Simulation summary

DFT-r2SCAN run on Hf2SnC MAX phase(10-11) slab finished: surface energy per unit area = 1.85 J/m2
r2SCAN+rVV10 run on HoAgTe2 (No. 113) finished: bulk modulus K = 49 GPa
r2SCAN+rVV10 run on KHf4S8 (No. 166), neutral S vacancy (V_S), S-rich finished: E_f = 4.43 eV
DFT-r2SCAN run on ZrNi3P2 (No. 12) finished: magnetization M = 0.00 μB per atom
DFT-r2SCAN run on TlNi2Se2 (I4/mmm) finished: elastic shear modulus = 20 GPa, modulus of elasticity = 53 GPa
HSE06, of the electrons alone, at long wavelengths run on Lu2SiO5 (No. 15) finished: birefringence δ = 0.031, optical index n = 1.750
DFT-r2SCAN run on ScV2Al20 (No. 227) finished: theoretical density = 3.10 g cm⁻³, energy relative to competing phases = 17 meV atom⁻¹, cohesion energy = 3.89 eV per atom, DOS at the Fermi level = 0.33 per eV per atom
DFT-r2SCAN run on RbCu4S3 (No. 123) finished: elastic shear modulus = 23 GPa, modulus of elasticity = 59 GPa
DFT-r2SCAN run on Ba3Ir2Ga (No. 123) finished: theoretical density = 6.98 g cm⁻³, energy relative to competing phases = 291 meV atom⁻¹, cohesion energy = 3.99 eV per atom, DOS at the Fermi level = 0.49 per eV per atom
DFT-r2SCAN run on Ag7Al3(11-1) slab (No. 12) finished: surface energy per unit area = 1.06 J/m2
r2SCAN+U+rVV10 run on rutile MoO2 (P42/mnm) finished: formation enthalpy = -2.07 eV per atom; vs experiment: formation enthalpy -130 kcal/mol (tetragonal, TiO2 type, 298 K)
r2SCAN+U run on low-temperature V3O5(001) slab finished: surface energy per unit area = 1.19 J/m2
RPBE run on Zr4Co2In5(10-1) slab (No. 10) finished: RPBE ΔE_ads(*H) = -0.42 eV, RPBE ΔE_ads(*N) = -0.68 eV, RPBE adsorption energy difference E_ads(H) − E_ads(N) = 0.26 eV
DFT-r2SCAN run on AgMg15Si16O48 (No. 35) finished: formation enthalpy = -2.73 eV per atom
DFT-r2SCAN run on Ho2TeS2 (No. 71) finished: formation enthalpy = -2.17 eV per atom
DFT-r2SCAN run on Li2ZrO3(001) slab (No. 12) finished: IP = 5.12 eV
DFT-r2SCAN run on Sc4Ni3Si (No. 25) finished: cell volume per atom = 16.9 Å^3/atom
r2SCAN+rVV10 run on Bi2Se3 (C2/m), (001) surface finished: IP = 5.93 eV
DFT-HSE06 run on KGd(CO3)F2 (No. 70) finished: calculated smallest direct band-gap energy Eg,dir = 6.85 eV, calculated band-gap energy (incl. SOC) = 6.78 eV
r2SCAN+rVV10 run on Y3GaN (Pm-3m), (210) surface finished: surface energy per unit area = 1.63 J/m2
DFT-HSE06 run on orthorhombic CaTa2O6 finished: calculated VBM–CBM gap = 5.15 eV; vs experiment: CaTa2O6 (phase not stated): band gap 4.0 eV
DFT-HSE06 run on AgHg2AlS4 (Pmn21) finished: formation enthalpy = -0.57 eV per atom
r2SCAN+rVV10 run on BiAl7Si16O42(O2)3 (No. 1) finished: elastic shear modulus = 39 GPa, modulus of elasticity = 96 GPa
r2SCAN+rVV10, against HSE06's band edges run on Zn3TeSe2 (No. 9), interstitial Fe (Fe_i) finished: defect donor level below the conduction band edge = 0.22 eV, distance of the deepest charge transition level from the closer band edge = 0.56 eV
r2SCAN+rVV10 run on Ba2SnTe3 (No. 62) finished: cell volume per atom = 39.3 Å^3/atom
the study of adsorption in BEEF-vdW (on RPBE's structures) run on PaNi4Pt(110) slab (No. 216) finished: BEEF-vdW error estimate for E_ads(H) = 0.07 eV, BEEF-vdW error estimate for E_ads(S) = 0.20 eV, σ_BEEF-vdW(ΔE_ads(H) − ΔE_ads(S)) = 0.15 eV
DFT-r2SCAN run on PdSbO4 (No. 65) finished: magnetization M = 0.00 μB per atom
DFT-r2SCAN run on AgPd3S4 (No. 84) finished: formation enthalpy = -0.36 eV per atom
DFT-r2SCAN run on Sm2ErGa2 (P4/mbm), (221) surface finished: work function Φ = 3.35 eV
DFT-r2SCAN run on Al2SnO5 (Cmcm) finished: position of the hole polaron level relative to the valence band edge = 2.74 eV, STH binding energy = 1.10 eV
r2SCAN+U run on ZnV3O(PO4)3 (P21) finished: theoretical density = 3.58 g cm⁻³, energy relative to competing phases = 68 meV atom⁻¹
r2SCAN+rVV10 run on KNi2In9 (No. 191) finished: elastic shear modulus = 26 GPa, modulus of elasticity = 68 GPa